Calculated properties

Formula; Space group; Case; Method; Remark; Bulk resistivity × MFP, c direction [10⁻¹⁶ Ω m²]
FeMn; P4/mmm, #123; cell parameters taken from MnGa; PBE; doubtful; 8.560
AgTi; P4/nmm, #129; cell parameters taken from TiCd; PBEsol; -; 14.60